Within PBEsol+D3, a Sn atom occupying an In lattice site (site 3 of 3) in a sheet of ordered In0.75Ga0.25Se (16.7% Sn doping) is found to have an electron work function of 4.25 eV.

The (010) facet of ordered BaSi1.5Ge0.5 in Imm2 (d_slab = 9.4 Å) was studied in DFT-PBE, where its electron work function equals 2.83 eV.